Simulation summary

Q: What does HSE06@PBE give for an ultrathin sheet of PtSnS₃Se (Pm) (2-layer)?
A: The calculated smallest direct gap is 1.840 eV.

Q: What does MACE-MPA-0 (machine-learned potential) give for ZnSnO₃ (zinc metastannate) (R32)?
A: The shear modulus (Hill average) is 49.79 GPa, the Young's modulus (Hill average) is 135.1 GPa, the elastic constant C11 is 246.5 GPa, the elastic constant C12 is 141.6 GPa, the elastic constant C13 is 101.0 GPa and the elastic constant C33 is 238.2 GPa.

Q: What does GGA-PBE give for rock-salt titanium nitride?
A: The density of states at the Fermi level is 0.408 states/eV per atom and the mean Fermi velocity is 7.324 10⁵ m/s.

Task: estimate the GGA-PBE result for the (001) surface of MgZnO2 (I41/amd) (10.6 Å film).
Answer: electron affinity 3.01 eV

Q: What does GGA-PBE give for neutral interstitial nitrogen (Nᵢ) in β-silicon nitride (simulation box of 28 atoms)?
A: The calculated widest gap near the Fermi level is 1.935 eV and the calculated gap between filled and empty levels is 0.805 eV.
When undoped Si3N4 (γ, spinel, Fd-3m) is measured, the band gap is 5.05 eV (direct).

Task: estimate the GGA-PBE result for the (112̄0) surface of Al₂InYN₄ (R3m) (film thickness 6.3 Å).
Answer: ionization energy 4.08 eV

Q: What does DFT-LDA give for an ultrathin sheet of Ni₃TeP₃Cl₃ (R3) (1-layer-thick film) (remark: doubtful)?
A: The work function is 4.41 eV.

Q: What does MACE-MPA-0 (machine-learned potential) give for TaZrBa₂O₆ (Fm3̄m)?
A: The shear modulus (Hill average) is 75.04 GPa, the Young's modulus (Hill average) is 192.4 GPa, the highest zone-centre vibration of the computed cell is 637.5 cm⁻¹, the Poisson's ratio (Hill average) is 0.282, the longitudinal speed of sound in a polycrystal is 5.850 km/s and the transverse speed of sound in a polycrystal is 3.222 km/s.

Task: estimate the SevenNet-l3i5 (machine-learned potential) result for BaCuTeF (P4/nmm).
Answer: volume 23.5 Å³/atom

Task: estimate the r2SCAN meta-GGA result for GaAlIn₄Sb₆ (Pm).
Answer: energy of formation -0.23 eV/atom

Q: What does MACE-MPA-0+D3(BJ) (machine-learned potential) give for the (100) surface of rutile titanium dioxide (P4₂/mnm) (film thickness 6.9 Å)?
A: The surface energy is 1.09 J/m2.
In the lab, TiO2 (rutile, P42/mnm) shows a mean surface energy of 2.2 J/m² (surface enthalpy).

Task: estimate the PW91 result for the (001) surface of alpha-cristobalite SiO2 (P41212) (8.9 Å film) (remark: doubtful: it includes the strain energy of another functional's geometry).
Answer: surface energy 1.94 J/m2
In experiments on SiO2 (phase not stated), the mean surface energy is 0.307 J/m² (silica).

Q: What does AM05 give for NbSi₃C₄ (P3m1)?
A: The density of states within about 0.4 eV of the Fermi level is 0.253 states/eV per atom.

Q: What does PBE+D3(BJ) give for nitrogen replacing carbon (N_C) in SiC (silicon carbide) (C2/m) (1 out of 14) (remark: doubtful)?
A: The net spin moment of the cell is 0.404 μB and the largest spin moment on one atom is 0.054 μB.

Q: What does GGA-PBE give for ordered Hf₀.₂₅Zr₀.₂₅Ti₀.₅O₂ (Pm)?
A: The lattice constant a is 6.238 Å, the lattice constant b is 3.896 Å and the lattice constant c is 9.380 Å.

Q: What does SevenNet-l3i5 (machine-learned potential) give for ordered K₂PbPBr₀.₅Cl₀.₅ (Immm) (remark: doubtful: it relaxed to a cell whose proportions differ from the given one's by over 8%)?
A: The shear modulus (Hill average) is 8.88 GPa, the Young's modulus (Hill average) is 23.58 GPa, the highest zone-centre vibration of the computed cell is 234.2 cm⁻¹, the energy of mixing from K2PbPCl and K2PbPBr in the Cmmm structure is -1.816 meV/atom, the Poisson's ratio (Hill average) is 0.327 and the longitudinal speed of sound in a polycrystal is 3.151 km/s.